We ran DFT-LDA on wurtzite GaN co-doped with Zn (8.33% of cation sites) and Ti (8.33% of cation sites) ((0001) film at +2% biaxial strain, one quasi-random Ga40Zn4Ti4N48 cell, single domain) (remark: not checked against measurements) and found that its e33 is 1.29 C/m2, its e31 is -0.26 C/m2, its e15 is -0.17 C/m2 and its thin-film piezoelectric stress constant e31,f (clamped) is -0.66 C/m2.

We ran GGA-PBEsol on Gd-doped polar orthorhombic Hf0.5Zr0.5O2 (Pca2₁) with Gd on 6.25% of cation sites and charge-compensating vacancies on 1.56% of O sites (clamped to the polar phase's (111) plane at +3% biaxial strain, in its own lowest orientation, one quasi-random Hf15Zr15Gd2O63 cell) (remark: not checked against measurements) and found that its shortest pseudocubic lattice parameter is 5.122 Å, its median of the three pseudocubic lattice parameters is 5.131 Å and its maximum pseudocubic lattice parameter is 5.318 Å.

When a single Ni_Si defect 1.9 Å beneath the Si-terminated PtSi(011) surface (axes b < a < c) is calculated with rev-vdW-DF2 (remark: this method missed its lab check on pure metals; metastable, as a structure with a displaced host atom lies lower), the E_sub (Ni replacing Si, vs. solid Si and FM solid Ni) is 1.09 eV and the energy change on moving the impurity to this site from an equivalent site 5.1 Å below the surface is 0.13 eV.

We ran HSE06 (partly with r2SCAN force constants) + T-matrix and Boltzmann transport on the point defect Sb(Sn) in rutile stannic oxide (space group P42/mnm, tetragonal) (charge +1, no free-carrier scattering, 1e20 defects/cm³, averaged over directions) (remark: the same calculation in r2SCAN missed its lab check on dopants that give free carriers; the defect's scattering is probably a little low) and found that its phononic thermal conductivity kph at 200 K is 76.1 W/m-K, its phononic thermal conductivity kph at 400 K is 32.5 W/m-K and its phononic thermal conductivity kph at 600 K is 20.6 W/m-K.